Computed values

Compound; Symmetry; System; Method; Remark; Defect formation energy [eV]
trigonal GaInPAs; P3m1; In_As^0 (next to 1 Ga and 3 In), 32-atom cell, from the pure elements; PET-OMat-S (machine-learned potential); -; 1.93
rhombohedral TaVC2; R-3m; v_V^0, 28-atom cell, from the pure elements; DFT (PBE); -; 4.41
trigonal GaIn3Se3S; P3m1; Se_S^0, 32-atom cell, from the pure elements; r2SCAN+D3(BJ); -; 0.20
trigonal AlSc3Y2N6; P3m1; Y_Sc^0 (site 3 of 3), 36-atom cell, from the pure elements; SevenNet-0 (machine-learned potential); -; 0.54
antifluorite K2O; Fm-3m; Cu_i^0, 48-atom cell, K-rich; r2SCAN meta-GGA; -; 2.80
triclinic SnZrMg4Si2N8; P1; V_N^0 (site 8 of 8), 32-atom cell, from the pure elements; WC; doubtful: it includes the strain energy of another functional's geometry; 5.40
monoclinic NbTa3O10; Pm; V_O^0 (site 8 of 10), 28-atom cell, from the pure elements; DFT (PBEsol); -; 5.94
Sn3S5Se; P3m1; neutral Sn interstitial, 36-atom cell, from the pure elements; SevenNet-l3i5+D3(BJ) (machine-learned potential); -; 0.32
rutile GeO2; P42/mnm; neutral Ge vacancy, under -2% of biaxial strain in the (001) plane, 24-atom cell, Ge-rich; SCAN; doubtful: it includes the strain energy of another functional's geometry; 12.14
Ta2Nb2AsP3; Cm; neutral P vacancy (site 3 of 3), 24-atom cell, from the pure elements; DFT (PBE); -; 4.37
triclinic CdPb5Te6; P-1; V_Pb^0 (site 1 of 3), 24-atom cell, from the pure elements; DFT (PBE); -; 1.93
trigonal AlInPSb; P3m1; V_Al^0, 36-atom cell, from the pure elements; PET-OMat-S (machine-learned potential); -; 2.76
TiP-type ZrAs; -; As_Zr^0, 32-atom cell, Zr-rich; DFT-LDA; doubtful: it includes the strain energy of another functional's geometry; 5.97
TiSiC2; P3m1; neutral Ti-on-Si antisite, 36-atom cell, from the pure elements; DFT-LDA; doubtful: it includes the strain energy of another functional's geometry; -0.57
Si3CGe2; P3m1; neutral C-on-Ge antisite (site 2 of 2), 24-atom cell, from the pure elements; PBE+D2; doubtful: it includes the strain energy of another functional's geometry; 0.57
rhombohedral SnSi4C5; R3m; V_C^0 (site 5 of 5), 40-atom cell, from the pure elements; DFT (PBE); doubtful: it includes the strain energy of another functional's geometry; 3.48
InGa2PAs2; Imm2; neutral Ga-on-P antisite, 30-atom cell, from the pure elements; AM05; doubtful: it includes the strain energy of another functional's geometry; 2.18
trigonal Al2Ta3Ti3C4; P-3m1; Ti_i^0, 48-atom cell, from the pure elements; DFT (PBEsol); doubtful; 3.05
SiGe7; Amm2; neutral Ge vacancy (site 2 of 5), 32-atom cell, Si-rich; MACE-MPA-0 (machine-learned potential); -; 1.89
monoclinic SnHfSr2O6; C2/m; V_O^0 (3-fold site), 30-atom cell, from the pure elements; r2SCAN+D3(BJ)-ATM; doubtful: it includes the strain energy of another functional's geometry; 5.24
trigonal AlInCu2O4; P-3m1; Al_Cu^0, 32-atom cell, from the pure elements; DFT (PBEsol); -; -0.81
rhombohedral Cu4NiCo; R-3m; Ni_Co^0, 24-atom cell, from the pure elements; DFT (PBEsol); -; -0.75
hexagonal AlGaTi4C2; P-6m2; N_i^0, 32-atom cell, from the pure elements; DFT (PBE); -; -0.99
GaBP2; P3m1; neutral P-on-Ga antisite, 36-atom cell, from the pure elements; revTPSS; doubtful: it includes the strain energy of another functional's geometry; 1.69
rhombohedral Al5PAs4; R3m; As_Al^0 (site 2 of 5), 40-atom cell, from the pure elements; DFT (PBEsol); -; 2.23
orthorhombic MoTi3Si8; C222; V_Ti^0 (site 2 of 2), 36-atom cell, from the pure elements; DFT (PBE); doubtful: it includes the strain energy of another functional's geometry; 3.64
chalcopyrite CuGaTe2; I-42d; neutral Te-on-Cu antisite, 32-atom cell, from the pure elements; PET-OMat-S+D3(BJ) (machine-learned potential); -; 2.00
WMoS3Te; Imm2; neutral W-on-Mo antisite (site 2 of 2), 24-atom cell, from the pure elements; DFT (PBEsol); doubtful: it includes the strain energy of another functional's geometry; 0.01
rhombohedral Ir3CaSrO8; R3m; V_Ir^0, 26-atom cell, from the pure elements; BLYP; doubtful: it includes the strain energy of another functional's geometry; 2.61
Hf3ZrO8; P1; neutral O vacancy (site 2 of 8), 24-atom cell, from the pure elements; MACE-MPA-0 (machine-learned potential); -; 6.18
Ge7Si3; Cm; neutral Ge-on-Si antisite (site 3 of 3), 30-atom cell, Si-rich; DFT-LDA; doubtful: it includes the strain energy of another functional's geometry; -0.09
monoclinic Si5C3; Pm; V_Si^0 (site 2 of 5), 32-atom cell, Si-rich; PBEsol+D3(BJ); doubtful: it includes the strain energy of another functional's geometry; 3.55